Relaxed structures from a DFT study of Mg on Zn's site next to a vacancy of O in ZnO (P63mc)

They can include metastable forms and reference structures, such as a clean host or a free molecule. Learned potentials proposed many of the starting structures, and made any amorphous part.

A periodic cell (MgO69Zn69), relaxed in HSE06:
139
Lattice="0 11.2078 -5.2115 8.0885 -8.4059 -5.2115 -8.0885 -8.4059 -5.2115" pbc="T T T"
O 0 -3.745 -13.656
Zn 0 -7.703 -13.062
Zn -1.597 -4.717 -13.034
Zn 1.596 -4.717 -13.035
Zn -3.223 -1.883 -13.034
Zn 0 -1.874 -13.034
Zn 3.224 -1.883 -13.034
O 0 -13.078 -11.051
O -1.604 -10.265 -11.07
O 1.605 -10.266 -11.069
O 0 -7.488 -11.069
O -1.616 -4.676 -11.054
O 1.616 -4.676 -11.054
O -3.239 -1.87 -11.05
O 3.239 -1.87 -11.05
O -4.86 0.928 -11.051
O 4.86 0.928 -11.051
O -3.238 -7.469 -11.048
O 3.238 -7.469 -11.048
O 0 -1.868 -11.05
O -1.621 0.932 -11.044
O 1.622 0.932 -11.044
Zn 0 -14.942 -10.424
Zn -1.614 -12.128 -10.435
Zn 1.614 -12.128 -10.435
Zn 0.001 -9.34 -10.396
Zn -1.607 -6.546 -10.435
Zn 1.607 -6.546 -10.435
Zn -3.231 -3.741 -10.427
Zn 0 -3.739 -10.426
Zn 3.231 -3.741 -10.427
Zn -4.855 -0.941 -10.419
Zn -1.62 -0.938 -10.419
Zn 1.62 -0.938 -10.419
Zn 4.855 -0.941 -10.418
Zn -6.477 1.864 -10.418
Zn -3.242 1.867 -10.426
Zn 0 1.865 -10.425
Zn 3.243 1.867 -10.426
Zn 6.477 1.865 -10.417
O -1.616 -12.14 -8.45
O 1.616 -12.141 -8.449
O -3.235 -9.333 -8.449
O 0 -9.339 -8.426
O 3.236 -9.333 -8.449
O -4.863 -6.51 -8.44
O -1.618 -6.534 -8.449
O 1.618 -6.534 -8.449
O 4.863 -6.509 -8.44
O -6.495 -3.661 -8.437
O -3.243 -3.732 -8.447
O 0 -3.734 -8.445
O 3.242 -3.732 -8.446
O 6.495 -3.661 -8.436
O -4.926 -0.95 -8.439
O 4.927 -0.951 -8.437
O -1.636 -0.942 -8.437
O 1.636 -0.942 -8.437
O -6.523 1.808 -8.437
O 6.523 1.808 -8.437
O -3.252 1.856 -8.444
O 0 1.861 -8.442
O 3.253 1.856 -8.444
O -4.872 4.648 -8.442
O 4.872 4.648 -8.442
O -1.624 4.659 -8.447
O 1.624 4.659 -8.447
Zn -6.667 -1.753 -7.85
Zn 6.668 -1.752 -7.851
Zn -4.85 -10.274 -7.822
Zn -1.623 -10.275 -7.813
Zn 1.624 -10.275 -7.813
Zn 4.85 -10.275 -7.821
Zn -3.244 -7.459 -7.827
Zn 0 -7.464 -7.816
Zn 3.244 -7.459 -7.826
Zn -1.623 -4.664 -7.82
Zn 1.623 -4.664 -7.82
Zn -4.882 -4.628 -7.822
Zn 4.882 -4.628 -7.822
Zn -3.281 -1.863 -7.824
Zn 0 -1.865 -7.818
Zn 3.281 -1.863 -7.823
Zn -4.873 0.921 -7.817
Zn -1.625 0.931 -7.82
Zn 1.625 0.931 -7.82
Zn 4.873 0.921 -7.817
Zn -3.245 3.726 -7.818
Zn 0 3.731 -7.817
Zn 3.245 3.726 -7.818
Zn -1.635 6.526 -7.833
Zn 1.635 6.526 -7.833
O -6.474 -7.48 -5.837
O -3.241 -7.473 -5.843
O 0 -7.473 -5.836
O 3.241 -7.473 -5.843
O 6.474 -7.48 -5.837
O -4.86 -4.669 -5.84
O -1.618 -4.669 -5.835
O 1.619 -4.669 -5.835
O 4.861 -4.669 -5.841
O -3.242 -1.866 -5.843
O 0 -1.868 -5.835
O 3.243 -1.866 -5.842
O -1.618 0.938 -5.839
O 1.618 0.938 -5.839
O -3.231 3.74 -5.837
O 0 3.744 -5.836
O 3.231 3.74 -5.837
O -1.608 6.543 -5.844
O 1.608 6.543 -5.844
O 0 9.327 -5.846
Mg 0 7.471 -5.323
Zn -4.859 -6.537 -5.214
Zn -1.622 -6.541 -5.218
Zn 1.622 -6.541 -5.218
Zn 4.859 -6.537 -5.214
Zn -3.242 -3.735 -5.219
Zn 0 -3.736 -5.205
Zn 3.242 -3.734 -5.219
Zn -4.865 -0.936 -5.223
Zn -1.624 -0.933 -5.222
Zn 1.624 -0.932 -5.222
Zn 4.866 -0.936 -5.224
Zn -3.236 1.871 -5.209
Zn 0 1.872 -5.213
Zn 3.236 1.871 -5.209
Zn -1.62 4.676 -5.205
Zn 1.621 4.676 -5.205
O -3.246 -3.74 -3.237
O 0 -3.738 -3.213
O 3.246 -3.74 -3.236
O -1.623 -0.926 -3.238
O 1.623 -0.926 -3.238
O 0 1.887 -3.231
Zn 0 -1.849 -2.624
Zn -1.617 0.944 -2.607
Zn 1.617 0.944 -2.606
Zn 0 3.759 -2.607

A periodic cell (MgO69Zn69, charge +2), relaxed in HSE06:
139
Lattice="0 11.2078 -5.2115 8.0885 -8.4059 -5.2115 -8.0885 -8.4059 -5.2115" pbc="T T T"
O 0.001 -9.366 -13.678
O -0.015 -3.724 -13.669
Zn -1.626 -4.665 -13.014
Zn -3.224 -1.89 -13.029
Zn -0.034 -1.81 -13.028
Zn 3.27 -1.81 -13.028
Zn -0.373 -7.697 -12.894
Zn 1.618 -4.225 -12.876
O -0.005 -13.064 -11.054
O -1.603 -10.262 -11.073
O 1.618 -10.273 -11.055
O -3.211 -7.461 -11.07
O 0.007 -7.475 -11.052
O 3.23 -7.475 -11.052
O 0.009 -1.879 -11.055
O 3.226 -1.879 -11.055
O -4.822 0.917 -11.079
O -1.6 -4.673 -11.047
O 1.618 -4.663 -11.033
O -3.218 -1.874 -11.049
O -1.604 0.929 -11.035
O 1.618 0.918 -11.04
O 4.839 0.929 -11.036
Zn -0.004 -14.932 -10.45
Zn -4.845 -0.945 -10.461
Zn -3.226 1.867 -10.452
Zn 6.461 1.867 -10.452
Zn -1.622 -12.132 -10.429
Zn 1.618 -12.148 -10.428
Zn 0.011 -9.37 -10.386
Zn -1.627 -6.518 -10.386
Zn 1.618 -6.535 -10.419
Zn -3.235 -3.743 -10.439
Zn -0.027 -3.718 -10.366
Zn 3.262 -3.718 -10.366
Zn -1.606 -0.938 -10.414
Zn 1.618 -0.938 -10.396
Zn 4.842 -0.938 -10.415
Zn 0.016 1.87 -10.417
Zn 3.22 1.87 -10.417
O -1.635 -12.121 -8.451
O -3.194 -9.319 -8.462
O -4.819 -6.519 -8.466
O 1.618 -6.532 -8.461
O -3.221 -3.759 -8.462
O 6.456 -3.759 -8.462
O -6.471 -3.742 -8.451
O -4.854 -0.96 -8.466
O -3.227 1.876 -8.46
O 6.462 1.876 -8.46
O -4.838 4.682 -8.457
O 1.618 -12.156 -8.446
O 0.015 -9.339 -8.432
O 3.22 -9.339 -8.432
O -1.599 -6.54 -8.433
O 4.834 -6.54 -8.433
O 0.001 -3.719 -8.409
O 3.234 -3.719 -8.409
O -1.612 -0.933 -8.428
O 1.618 -0.934 -8.418
O 4.848 -0.933 -8.428
O 0.027 1.874 -8.436
O 3.209 1.874 -8.436
O -1.627 4.657 -8.445
O 1.618 4.672 -8.446
O 4.862 4.657 -8.445
Zn -4.729 -10.34 -7.89
Zn -1.596 -10.263 -7.798
Zn 1.618 -10.288 -7.796
Zn 4.832 -10.263 -7.798
Zn -3.221 -7.461 -7.812
Zn 0.015 -7.473 -7.801
Zn 3.221 -7.473 -7.801
Zn -4.844 -4.655 -7.821
Zn -1.609 -4.679 -7.803
Zn 1.618 -4.673 -7.808
Zn 4.845 -4.679 -7.803
Zn -6.471 -1.894 -7.811
Zn -3.201 -1.926 -7.834
Zn 0.013 -1.857 -7.762
Zn 3.223 -1.856 -7.762
Zn 6.436 -1.927 -7.834
Zn -1.558 0.941 -7.832
Zn 1.618 0.923 -7.774
Zn 4.793 0.94 -7.832
Zn -3.227 3.741 -7.802
Zn 0.006 3.746 -7.825
Zn 3.229 3.746 -7.825
Zn -1.629 6.516 -7.817
Zn 1.618 6.527 -7.82
Zn -4.48 0.709 -7.682
Mg -6.471 -9.339 -6.02
O -6.471 -7.434 -5.868
O -3.25 -1.856 -5.861
O -1.642 0.945 -5.859
O -0.031 9.323 -5.867
O -3.239 -7.473 -5.838
O 0.001 -7.474 -5.831
O 3.234 -7.474 -5.831
O 6.475 -7.473 -5.838
O -4.848 -4.658 -5.843
O -1.624 -4.671 -5.834
O 1.618 -4.676 -5.839
O 4.86 -4.671 -5.834
O 0.014 -1.852 -5.77
O 3.222 -1.852 -5.77
O 1.618 0.911 -5.778
O -3.253 3.733 -5.835
O -0.001 3.739 -5.848
O 3.237 3.738 -5.848
O -1.635 6.532 -5.838
O 1.618 6.539 -5.84
Zn -4.849 -6.526 -5.239
Zn -1.616 -6.541 -5.213
Zn 1.618 -6.54 -5.207
Zn 4.851 -6.541 -5.213
Zn 0 -3.754 -5.225
Zn 3.236 -3.754 -5.225
Zn -3.231 -3.727 -5.217
Zn -4.864 -0.965 -5.175
Zn -1.639 -0.92 -5.23
Zn 4.875 -0.92 -5.23
Zn -3.225 1.888 -5.174
Zn -0.017 1.877 -5.234
Zn 3.253 1.877 -5.234
Zn -1.618 4.662 -5.228
Zn 1.618 4.665 -5.221
Zn -0.008 7.461 -5.249
Zn 1.618 -0.934 -5.097
O -1.658 -0.913 -3.251
O -0.033 1.887 -3.254
O -0.008 -3.772 -3.244
O 3.243 -3.772 -3.244
O -3.218 -3.715 -3.24
O 1.618 -0.934 -2.996
Zn -0.123 -1.934 -2.678
Zn 1.618 1.073 -2.678
Zn -1.632 0.944 -2.601
Zn -0.008 3.751 -2.609

A periodic cell (MgO69Zn69, charge +1, net moment 1 μB), relaxed in HSE06:
139
Lattice="0 11.2078 -5.2115 8.0885 -8.4059 -5.2115 -8.0885 -8.4059 -5.2115" pbc="T T T"
O 0.012 -9.322 -13.666
O 0.012 -3.757 -13.663
Zn -0.073 -7.517 -12.989
Zn -1.62 -4.67 -13.023
Zn 1.618 -4.581 -12.982
Zn -3.226 -1.879 -13.032
Zn -0.002 -1.863 -13.03
Zn 3.238 -1.863 -13.03
O -0.001 -13.07 -11.054
O -1.609 -10.268 -11.06
O 1.618 -10.272 -11.055
O -3.223 -7.467 -11.058
O 0.009 -7.469 -11.056
O 3.228 -7.47 -11.055
O -3.226 -1.872 -11.051
O 0.006 -1.877 -11.055
O 3.23 -1.877 -11.055
O -4.838 0.926 -11.056
O -1.61 -4.672 -11.05
O 1.618 -4.675 -11.049
O -1.609 0.929 -11.047
O 1.618 0.926 -11.047
O 4.845 0.929 -11.047
Mg -6.47 1.868 -10.763
Zn -0.007 -14.931 -10.44
Zn -1.619 -12.136 -10.428
Zn 1.618 -12.142 -10.427
Zn 0.005 -9.351 -10.411
Zn -1.62 -6.531 -10.411
Zn 1.619 -6.538 -10.407
Zn -3.234 -3.74 -10.429
Zn -0.009 -3.73 -10.402
Zn 3.245 -3.73 -10.402
Zn -4.844 -0.948 -10.443
Zn -1.609 -0.939 -10.422
Zn 1.618 -0.938 -10.414
Zn 4.845 -0.939 -10.422
Zn -3.219 1.867 -10.439
Zn 0.008 1.866 -10.419
Zn 3.228 1.866 -10.419
Zn 6.456 1.866 -10.439
O -4.839 -6.529 -8.452
O -4.865 -0.916 -8.455
O -3.259 1.867 -8.452
O 6.495 1.867 -8.452
O -4.864 4.649 -8.452
O 1.618 -12.151 -8.448
O -1.613 -12.145 -8.448
O -3.216 -9.336 -8.45
O 0.007 -9.339 -8.443
O 3.229 -9.339 -8.443
O -1.609 -6.536 -8.442
O 1.618 -6.536 -8.443
O 4.846 -6.535 -8.442
O -6.47 -3.731 -8.45
O -3.233 -3.731 -8.45
O 0.002 -3.729 -8.432
O 3.235 -3.729 -8.432
O 6.47 -3.731 -8.45
O -1.617 -0.933 -8.44
O 1.618 -0.934 -8.435
O 4.854 -0.932 -8.44
O 0.002 1.866 -8.438
O 3.235 1.866 -8.438
O -1.626 4.661 -8.447
O 1.618 4.667 -8.444
O 4.862 4.661 -8.447
Zn -4.805 -10.3 -7.852
Zn -1.604 -10.278 -7.815
Zn 1.618 -10.282 -7.811
Zn 4.84 -10.278 -7.815
Zn -3.227 -7.469 -7.821
Zn 0.004 -7.473 -7.808
Zn 3.233 -7.473 -7.808
Zn -4.85 -4.661 -7.823
Zn -1.618 -4.667 -7.815
Zn 1.618 -4.668 -7.81
Zn 4.854 -4.667 -7.815
Zn -6.471 -1.875 -7.816
Zn -3.23 -1.874 -7.824
Zn 0.004 -1.861 -7.796
Zn 3.232 -1.861 -7.796
Zn 6.466 -1.873 -7.825
Zn -4.778 0.888 -7.777
Zn -1.609 0.935 -7.823
Zn 1.618 0.93 -7.801
Zn 4.846 0.935 -7.823
Zn -3.233 3.736 -7.811
Zn 0.001 3.737 -7.822
Zn 3.236 3.737 -7.822
Zn -1.626 6.527 -7.821
Zn 1.618 6.531 -7.823
O -6.47 -7.455 -5.846
O -3.237 -7.474 -5.841
O 0 -7.475 -5.834
O 3.236 -7.475 -5.834
O 6.474 -7.475 -5.841
O -4.852 -4.664 -5.843
O -1.621 -4.67 -5.839
O 1.618 -4.673 -5.835
O 4.858 -4.67 -5.839
O -3.243 -1.862 -5.848
O 0.005 -1.861 -5.811
O 3.231 -1.861 -5.811
O -1.629 0.938 -5.846
O 1.618 0.924 -5.815
O -3.243 3.734 -5.838
O -0.002 3.737 -5.843
O 3.238 3.737 -5.843
O -1.626 6.534 -5.84
O 1.618 6.54 -5.841
O -0.014 9.332 -5.845
Zn -4.846 -6.526 -5.228
Zn -1.616 -6.538 -5.215
Zn 1.618 -6.54 -5.21
Zn 4.852 -6.538 -5.215
Zn -3.234 -3.731 -5.216
Zn -0.001 -3.743 -5.218
Zn 3.237 -3.743 -5.218
Zn -4.857 -0.945 -5.2
Zn -1.627 -0.929 -5.22
Zn 1.618 -0.934 -5.163
Zn 4.863 -0.929 -5.22
Zn -3.231 1.875 -5.199
Zn -0.007 1.871 -5.224
Zn 3.243 1.871 -5.224
Zn -1.619 4.666 -5.217
Zn 1.618 4.667 -5.22
Zn -0.008 7.458 -5.231
O -0.005 -3.752 -3.236
O 3.242 -3.752 -3.236
O -3.239 -3.74 -3.236
O -1.637 -0.93 -3.239
O -0.013 1.877 -3.241
O 1.618 -0.935 -3.142
Zn -0.047 -1.894 -2.641
Zn -1.625 0.937 -2.609
Zn 1.618 0.987 -2.642
Zn -0.003 3.745 -2.612

A periodic cell (MgO69Zn69), relaxed in HSE06:
139
Lattice="0 11.2078 -5.2115 8.0885 -8.4059 -5.2115 -8.0885 -8.4059 -5.2115" pbc="T T T"
O 0.025 -9.266 -13.647
O 0.053 -3.797 -13.647
Zn 0.197 -7.357 -13.061
Zn 1.618 -4.901 -13.06
Zn -1.597 -4.684 -13.027
Zn -3.225 -1.878 -13.028
Zn 0.021 -1.915 -13.033
Zn 3.215 -1.916 -13.033
O -1.61 -10.274 -11.051
O -3.227 -7.471 -11.053
O 0.015 -7.463 -11.069
O 3.223 -7.464 -11.068
O 1.618 -4.687 -11.068
O 0.002 -1.875 -11.053
O 3.234 -1.874 -11.053
O -4.862 0.939 -11.054
O 0.004 -13.085 -11.047
O 1.618 -10.277 -11.049
O -1.62 -4.668 -11.047
O -3.24 -1.864 -11.047
O -1.621 0.932 -11.049
O 1.618 0.933 -11.048
O 4.857 0.931 -11.049
Mg -6.47 1.866 -10.531
Zn 0.007 -14.948 -10.416
Zn -1.612 -12.141 -10.424
Zn 1.618 -12.141 -10.423
Zn 0.004 -9.327 -10.434
Zn -1.604 -6.541 -10.434
Zn 1.619 -6.539 -10.395
Zn -3.235 -3.734 -10.419
Zn 0.011 -3.745 -10.434
Zn 3.226 -3.745 -10.434
Zn -4.85 -0.929 -10.415
Zn -1.613 -0.94 -10.426
Zn 1.618 -0.938 -10.425
Zn 4.849 -0.94 -10.426
Zn -3.236 1.86 -10.418
Zn -0.001 1.863 -10.418
Zn 3.238 1.863 -10.418
Zn 6.473 1.86 -10.417
O -1.599 -12.164 -8.441
O 1.618 -12.151 -8.444
O -3.224 -9.345 -8.446
O 0.002 -9.339 -8.449
O 3.234 -9.34 -8.448
O -4.848 -6.531 -8.448
O -1.617 -6.532 -8.448
O 1.619 -6.538 -8.425
O 4.854 -6.532 -8.448
O -6.47 -3.718 -8.441
O -3.245 -3.709 -8.439
O 0 -3.733 -8.448
O 3.236 -3.733 -8.448
O 6.481 -3.708 -8.439
O -4.877 -0.86 -8.435
O -1.624 -0.931 -8.446
O 1.618 -0.933 -8.443
O 4.86 -0.93 -8.445
O -3.308 1.851 -8.437
O -0.018 1.859 -8.436
O 3.254 1.859 -8.436
O 6.545 1.85 -8.436
O -4.905 4.609 -8.436
O -1.634 4.657 -8.443
O 1.618 4.662 -8.441
O 4.871 4.657 -8.442
Zn -4.836 -10.286 -7.831
Zn -1.605 -10.289 -7.821
Zn 1.618 -10.281 -7.821
Zn 4.842 -10.29 -7.821
Zn -3.231 -7.473 -7.82
Zn -0.005 -7.474 -7.812
Zn 3.242 -7.474 -7.812
Zn -4.853 -4.661 -7.817
Zn -1.626 -4.658 -7.825
Zn 1.618 -4.663 -7.815
Zn 4.862 -4.658 -7.825
Zn -0.005 -1.863 -7.819
Zn 3.241 -1.863 -7.819
Zn -6.47 -1.846 -7.818
Zn -3.264 -1.827 -7.82
Zn 6.5 -1.827 -7.821
Zn -1.663 0.938 -7.823
Zn 1.618 0.936 -7.817
Zn 4.898 0.938 -7.822
Zn -5.049 1.048 -7.849
Zn -3.255 3.722 -7.816
Zn -0.007 3.732 -7.819
Zn 3.243 3.732 -7.819
Zn -1.627 6.528 -7.816
Zn 1.618 6.533 -7.816
O -6.47 -7.486 -5.844
O -3.241 -7.478 -5.838
O -0.003 -7.475 -5.832
O 3.24 -7.475 -5.832
O 6.478 -7.479 -5.838
O -4.856 -4.679 -5.835
O -1.623 -4.672 -5.842
O 1.618 -4.671 -5.835
O 4.859 -4.672 -5.842
O -3.242 -1.868 -5.839
O 0 -1.868 -5.834
O 3.237 -1.868 -5.834
O -1.624 0.935 -5.842
O 1.618 0.933 -5.833
O -3.232 3.738 -5.836
O 0.001 3.74 -5.838
O 3.236 3.739 -5.838
O -1.613 6.542 -5.836
O 1.618 6.545 -5.835
O 0.011 9.344 -5.843
Zn -4.859 -6.542 -5.205
Zn -1.624 -6.54 -5.213
Zn 1.618 -6.541 -5.212
Zn 4.861 -6.54 -5.213
Zn -3.24 -3.736 -5.213
Zn -0.004 -3.74 -5.217
Zn 3.24 -3.74 -5.217
Zn -4.856 -0.922 -5.222
Zn -1.624 -0.934 -5.218
Zn 1.618 -0.935 -5.204
Zn 4.86 -0.933 -5.218
Zn -3.247 1.865 -5.222
Zn -0.006 1.869 -5.221
Zn 3.242 1.869 -5.22
Zn -1.618 4.672 -5.208
Zn 1.618 4.673 -5.212
Zn -0.002 7.477 -5.204
O -3.254 -3.759 -3.229
O -0.005 -3.748 -3.234
O 3.242 -3.748 -3.234
O -1.628 -0.939 -3.235
O 1.618 -0.937 -3.212
O -0.004 1.875 -3.237
Zn -0.017 -1.88 -2.62
Zn -1.62 0.932 -2.609
Zn 1.618 0.952 -2.622
Zn 0.001 3.745 -2.605
